Formula, Space group, Functional, Volume [Å^3/atom]
CrPoCl, Pmmn, r2SCAN+rVV10, 25.9